Computed values

At the harmonic transition-state theory on optB88-vdW//rev-vdW-DF2 level, the reaction CH3C(C)CHC(C)CH2* → CH3C(C)CHC(C)CH* + H* on Ru(0001) (remark: the same calculation in rev-vdW-DF2 missed its lab check on barriers) shows a log10 of the forward rate constant in s⁻¹ at 200 °C of 6.0, a log10 of the forward rate constant in s⁻¹ at 300 °C of 7.3, a log10 of the forward rate constant in s⁻¹ at 400 °C of 8.2 and a lg(k_rev/s⁻¹) at 300 °C, site-normalised, unit coverages of 8.7. According to harmonic transition-state theory on rev-vdW-DF2, the splitting of an adsorbed N2H4 molecule into 2 NH2 adspecies on Mo(111) (remark: this method missed its lab check on barriers) has a log10 of the forward rate constant in s⁻¹ at 200 °C of 11.2, a log10 of the forward rate constant in s⁻¹ at 300 °C of 11.6, a log10 of the forward rate constant in s⁻¹ at 400 °C of 11.9, a lg(k_rev/s⁻¹) at 300 °C, site-normalised, unit coverages of -14.7 and a log10 of the reactive sticking probability at 300 °C of 0.0. According to harmonic transition-state theory on rev-vdW-DF2, the reaction CH2C* → CHC* + H* on Ir(111) precovered with 3.9 I per nm² (1.03 nm² cell) (remark: this method missed its lab check on clean surfaces' barriers) has a log10 of the forward rate constant in s⁻¹ at 200 °C of -1.1, a log10 of the forward rate constant in s⁻¹ at 300 °C of 1.5, a log10 of the forward rate constant in s⁻¹ at 400 °C of 3.3 and a lg(k_rev/s⁻¹) at 300 °C, site-normalised, unit coverages of 7.5. At the harmonic transition-state theory on RPBE//rev-vdW-DF2 level, the reaction Rh(hfac)* + O* → Rh* + CF3C(O)2CHC(CF3)O* on Rh(211) (hfac: hexafluoroacetylacetonate) shows a log10 of the forward reaction rate per site in s⁻¹ at unit coverages and 200 °C of -7.6, a log10 of the forward reaction rate per site in s⁻¹ at unit coverages and 300 °C of -4.0, a log10 of the forward reaction rate per site in s⁻¹ at unit coverages and 400 °C of -1.5 and a lg(k_rev/s⁻¹) at 300 °C, site-normalised, unit coverages of 10.7. According to harmonic transition-state theory on optB88-vdW//rev-vdW-DF2, Al(acac)Cl* → AlCl* + acac* on the Al/Ni-terminated NiAl(110) surface (acac: acetylacetonate) (remark: the same calculation in rev-vdW-DF2 missed its lab check on barriers) has a log10 of the forward rate constant in s⁻¹ at 200 °C of -4.1, a log10 of the forward rate constant in s⁻¹ at 300 °C of -1.1, a log10 of the forward rate constant in s⁻¹ at 400 °C of 1.0 and a lg(k_rev/s⁻¹) at 300 °C, site-normalised, unit coverages of 7.5. At the harmonic transition-state theory on r2SCAN+rVV10//rev-vdW-DF2 level, CH2NH2* dissociation to CH2* and NH2* on the silicon-terminated (021) surface of C49-phase TiSi2 (a < c < b setting) (remark: the same calculation in rev-vdW-DF2 missed its lab check on barriers) shows a log10 of the forward rate constant in s⁻¹ at 200 °C of -3.1, a log10 of the forward rate constant in s⁻¹ at 300 °C of -0.2, a log10 of the forward rate constant in s⁻¹ at 400 °C of 1.8 and a lg(k_rev/s⁻¹) at 300 °C, site-normalised, unit coverages of -9.4. According to harmonic transition-state theory on RPBE//rev-vdW-DF2, the reaction Co(EtCp)2* → Co(EtCp)* + (EtCp)* on Al/Co-terminated CoAl(110) (remark: DFT didn't follow the whole path; the reactant is unbound in this method, so this means little) has a log10 of the forward rate constant in s⁻¹ at 200 °C of 2.5, a log10 of the forward rate constant in s⁻¹ at 300 °C of 4.4 and a log10 of the forward rate constant in s⁻¹ at 400 °C of 5.7.